TaTiN2 [P4/mmm], +1.6% biaxial strain in the (001) plane by revPBE (remark: doubtful) → strain energy per atom 10.82 meV/atom
BaTiO3 [Amm2], +1% biaxial strain in the (001) plane, other dimensions held by rigid-ion Morse (force field) (remark: doubtful) → strain energy per atom 3.119 meV/atom, average of the two in-plane principal stresses (tension taken as positive) 3.792 GPa
TaSi3C4 [Cm], +1.5% biaxial strain in (100), no Poisson relaxation by PET-OMat-S (machine-learned potential) → strain energy per atom 6.263 meV/atom, average of the two in-plane principal stresses (tension taken as positive) 6.045 GPa
VPtNi [Pmmm], under biaxial strain of -3% in the (001) plane by MACE-MPA-0 (machine-learned potential) → strain energy per atom 35.88 meV/atom, average of the two in-plane principal stresses (tension taken as positive) -14.60 GPa
InGa3As4 [P-43m], -2.4% biaxial strain in the (001) plane by PET-OMAD-S+D3(BJ) (machine-learned potential) → strain energy per atom 7.849 meV/atom, average of the two in-plane principal stresses (tension taken as positive) -2.327 GPa
ZrTiSi2 [Pmn21], uniaxially strained by -1% along [001] by PET-MAD-S 1.6 (machine-learned potential) → strain energy per atom 1.355 meV/atom, σ (uniaxial, tension positive) -2.638 GPa
Hg2SeTe [P-4m2], shear strain of +5.4% between the [110] and [001] directions by PET-OMat-S+D3(BJ) (machine-learned potential) → strain energy per atom 3.527 meV/atom, shear stress τ 0.751 GPa
B2 CoAl [Pm-3m], +4.5% uniaxial deformation along [111], cell otherwise fixed by SevenNet-0 (machine-learned potential) → strain energy per atom 20.14 meV/atom, σ (uniaxial, tension positive) 11.09 GPa
GaSe, two-dimensional structure, -1.5% in-plane uniaxial strain perpendicular to the shortest lattice vector by DFT-PBE → strain energy per atom 1.487 meV/atom, uniaxial membrane stress (negative in compression) -1.017 N/m
Pt4Si3Ge [Pm], under biaxial strain of -3% in the (001) plane by PET-OMAD-S (machine-learned potential) → strain energy per atom 22.57 meV/atom, average of the two in-plane principal stresses (tension taken as positive) -8.001 GPa
Ga2PAs [Cmm2], -3% uniaxial deformation along [100], cell otherwise fixed by GFN1-xTB (tight binding) → strain energy per atom 7.907 meV/atom, σ (uniaxial, tension positive) -3.744 GPa
SnGeO4 [P-421m], +1.5% shear strain between [001] and [110] by SevenNet-l3i5 (machine-learned potential) → strain energy per atom 0.786 meV/atom, shear stress τ 1.504 GPa